[PBEsol] SrPt2CuSi2(10-10) surface (space group P-3m1), film thickness 14.4 Å: E_vac − EF = 4.45 eV
[HSE06] Cd5ZnS2Te4 (space group P1): calculated largest spacing between adjacent energy levels near the Fermi level = 1.378 eV, calculated HOMO-LUMO energy gap ΔEHL = 1.378 eV
[N12] Ba5In2Sn (space group Fmmm), neutral Sn-on-In antisite (site 1 of 2), 32-atom cell: DOS near EF (about ±0.4 eV) = 1.101 states/eV per atom
[PET-MAD-S 1.6 (machine-learned potential)] In4GaAs2Sb3 (space group I-4m2): formation energy from the elements = -0.26 eV per atom